DFT results

| formula | system | functional | remark | result |
|---|---|---|---|---|
| reaction in which H<sub>2</sub>O<sub>2</sub> in water oxidizes the silicon–germanium bond of the SiGe model cluster Si(GeH<sub>3</sub>)(OH)<sub>2</sub>-GeH<sub>3</sub> | reactants plus 2 explicit H2O, etchant conc. 1 M, multistep oxidative route | ωB97M-V/SMD//B3LYP-D4 | this method missed its lab check | electronic energy of the reactant complex relative to the isolated reactants -39.7 kJ mol⁻¹; electronic energy of TS1 (Si–O bond formation and 2 H transfers) relative to the separated reactants 49.9 kJ mol⁻¹; electronic energy of the adduct intermediate relative to the separated reactants 11.2 kJ mol⁻¹; ΔE<sub>el</sub> of the second saddle point vs. separated reactants, Ge-O forms, Si-Ge breaks, O-O breaks and H transfer 30.5 kJ mol⁻¹; electronic energy of the product complex relative to the isolated reactants -518.4 kJ mol⁻¹ |
| HCl attack on a Sn(OH)F<sub>2</sub>-OSn(OH)<sub>3</sub> cluster representing SnO<sub>2</sub> with Sn–O bond rupture in aqueous medium | via initial addition of the incoming ligand to the metal, 1 M etchant as a preformed complex, 3 added explicit waters | ωB97M-V/SMD//B3LYP-D4 | this method missed its lab check; includes the metal's uptake of water; the metal may hold too few waters; forms with a further bridge, which can be much lower, were left out | electronic energy of the reactant complex relative to the isolated reactants -196.3 kJ mol⁻¹; electronic energy change from the separated reactants to the first transition state (forming the Sn-Cl bond) -180.4 kJ mol⁻¹; relative electronic energy of the intermediate with the bond uncleaved and a new ligand other than water at the metal center (separated reactants = 0) -253.0 kJ mol⁻¹; electronic energy ΔE of the second TS (rupture of the Sn–O bond) measured from the separated reactants -196.0 kJ mol⁻¹; electronic energy of the product complex relative to the isolated reactants -218.7 kJ mol⁻¹ |
| aqueous Ti-O scission with H<sub>2</sub>O<sub>2</sub> as the etching species (no O-O cleavage, Ti(OH)<sub>2</sub>F-OTi(OH)<sub>3</sub> cluster for TiO<sub>2</sub>) | plus 3 explicit H2O, etchant conc. 1 M, route beginning with attachment of the incoming group to the metal | ωB97M-V/SMD//B3LYP-D4 | this method missed its lab check; includes the metal's uptake of water; the metal may hold too few waters; forms with a further bridge, which can be much lower, were left out | electronic energy of the reactant complex relative to the isolated reactants -89.0 kJ mol⁻¹; electronic energy change from the isolated reactants to the first TS (titanium–oxygen bond formation and hydrogen transfer) -72.9 kJ mol⁻¹; relative electronic energy of IM1 with the bond uncleaved and a new non-water group on the metal center (separated reactants as zero) -107.0 kJ mol⁻¹; electronic energy of the hydrogen-transfer transition state (TS2) referenced to the infinitely separated reactants -99.3 kJ mol⁻¹; ΔE<sub>el</sub> of INT2 vs. separated reactants (scissile bond intact, new non-aqua ligand on the metal) -138.5 kJ mol⁻¹; electronic energy change from the separated reactants to transition state 3 (hydrogen transfer) -79.2 kJ mol⁻¹ |
| acid hydrolysis of the Si–Ge bond in the SiGe cluster model SiH(GeH<sub>3</sub>)(OH)-GeH<sub>3</sub> by aqueous H<sub>3</sub>O⁺ | direct mechanism with no adduct intermediate, 3 additional explicit waters, etchant concentration 1 mol/L | ωB97M-V/SMD//B3LYP-D4 | this method missed its lab check; probably too high, as the hydronium must stay beside the bond | electronic energy of the reactant complex relative to the isolated reactants -37.3 kJ mol⁻¹; electronic energy of the first transition state relative to the separated reactants (Si-O forms, Si-Ge breaks and H transfer) 63.7 kJ/mol; electronic energy of the intermediate (bond cleaved, new group on the center) relative to the separated reactants 54.7 kJ mol⁻¹; E<sub>el</sub>(TS2, 2 H transfers) − E<sub>el</sub>(separated reactants) 61.9 kJ mol⁻¹; electronic energy of the product complex relative to the isolated reactants -99.9 kJ mol⁻¹ |
| acid hydrolysis of the Si–O bond in the SiO<sub>2</sub> cluster model SiF<sub>3</sub>-OSi(OH)<sub>3</sub> by aqueous H<sub>3</sub>O⁺ | explicit solvation by 4 further H2O, 1 mol dm⁻³ etchant, by an associative mechanism | ωB97M-V/SMD//B3LYP-D4 | this method missed its lab check; probably too high, as the hydronium must stay beside the bond | electronic energy of the reactant complex relative to the isolated reactants -44.8 kJ mol⁻¹; electronic energy change from the separated reactants to the first transition state (forming the Si-O bond) -37.7 kJ mol⁻¹; electronic energy change from the separated reactants to the first intermediate (adduct) -49.3 kJ mol⁻¹; electronic energy of the hydrogen-transfer transition state (TS2) referenced to the infinitely separated reactants -35.5 kJ mol⁻¹; electronic energy of the addition intermediate Int2 relative to the separated-reactant asymptote -51.7 kJ mol⁻¹; electronic energy change from the separated reactants to transition state 3 (hydrogen transfer) -20.6 kJ mol⁻¹ |
| aqueous cleavage of the Si-Si bond of SiH2(NH2)-SiH3 (a cluster model of silicon-rich nitride) by F⁻ | explicit solvation by 3 further H2O, 1 mol dm⁻³ etchant, by an associative mechanism | ωB97M-V/SMD//B3LYP-D4 | this method missed its lab check | electronic energy of the reactant complex relative to the isolated reactants -30.4 kJ mol⁻¹; electronic energy change from the separated reactants to the first transition state (forming the Si-F bond) -17.1 kJ mol⁻¹; electronic energy change from the separated reactants to the first intermediate (adduct) -34.7 kJ mol⁻¹; electronic energy of the hydrogen-transfer transition state (TS2) referenced to the infinitely separated reactants -13.3 kJ mol⁻¹; electronic energy of the addition intermediate Int2 relative to the separated-reactant asymptote -28.4 kJ mol⁻¹; electronic energy of the third transition state (formation of the Si–O bond) with respect to the isolated reactants -6.4 kJ mol⁻¹ |
| reaction in which H<sub>2</sub>SO<sub>5</sub> in water oxidizes the germanium–silicon bond of the SiGe model cluster Ge(SiH<sub>3</sub>)<sub>2</sub>(OH)-SiH<sub>3</sub> | 3 additional explicit water molecules, 1 M preassociated etchant, single-step oxidation | ωB97M-V/SMD//B3LYP-D4 | this method missed its lab check | electronic energy of the reactant complex relative to the isolated reactants -49.4 kJ mol⁻¹; electronic energy of the transition state relative to the separated reactants (Ge-O forms, Si-O forms, Ge-Si breaks, O-O breaks and 2 H transfers) 19.9 kJ/mol; electronic energy of the product complex relative to the isolated reactants -506.5 kJ mol⁻¹ |
| cleavage of the Si–O bond by aqueous H<sub>2</sub>F<sub>3</sub>⁻ in the Si(OSiH<sub>3</sub>)<sub>3</sub>-OSiH<sub>3</sub> cluster model of SiO<sub>2</sub> | explicit solvation by 3 further H2O, 1 mol dm⁻³ etchant, by an associative mechanism | ωB97M-V/SMD//B3LYP-D4 | this method missed its lab check | electronic energy of the reactant complex relative to the isolated reactants -40.3 kJ mol⁻¹; electronic energy change from the separated reactants to the first transition state (forming the Si-F bond) -32.2 kJ mol⁻¹; electronic energy change from the separated reactants to the first intermediate (adduct) -47.8 kJ mol⁻¹; electronic energy of the hydrogen-transfer transition state (TS2) referenced to the infinitely separated reactants -34.4 kJ mol⁻¹; electronic energy of the addition intermediate Int2 relative to the separated-reactant asymptote -39.0 kJ mol⁻¹; ΔE(TS3, Si–O cleavage) relative to isolated reactants -27.7 kJ mol⁻¹ |